DFT results

a single Cu adatom at a B step (with a triangular microfacet), with W in every second site of its edge, of Cu(111) | transition-state theory on PBEsol (remark: the same calculation in r2SCAN+rVV10 missed its lab check on barriers; the added element's arrangement is assumed) | jump rate per path over the step edge to the lower terrace at 25 °C 7.5e+08 s⁻¹ | jump rate per path over the step edge to the lower terrace at 100 °C 3.8e+09 s⁻¹ | jump rate per path over the step edge to the lower terrace at 250 °C 2.4e+10 s⁻¹ | jump rate per path over the step edge to the lower terrace at 400 °C 6.7e+10 s⁻¹
α-cristobalite SiO2(101) with 4.9 single silanols per nm², adsorbed product of the step Zr-O-H* + Hf(NMe2)4 → Zr-O-Hf(NMe2)3* + HNMe2 (earlier: ZrCl4 binds at O-H and loses Cl as HCl, then H2O replaces the grafted group's Cl with OH, releasing HCl (three times)), coverage 0.61 per nm² | r2SCAN on r2SCAN+rVV10 geometries (remark: the product may have lower forms) | change in vacuum level on adsorption (after minus before) -0.61 eV
otherwise clean germanium (001)-(2×1) surface, reaction Cl* + H* → HCl(g) (recombinative desorption) at neighbouring atoms of two dimers in one row (Ge-Cl and Ge-H), 2.56 nm² surface cell | rev-vdW-DF2//r2SCAN+rVV10 (remark: not checked against measurements) | reaction energy with products at infinite separation 1.45 eV | energy change of reaction up to the adsorbed products 1.13 eV | energy required to desorb the gaseous product 0.33 eV
PtPb [P63/mmc] | r2SCAN | lattice constant a 4.322 Å | lattice constant c 5.521 Å [measured: a = 4.26, c = 5.47 Å (B8_1)]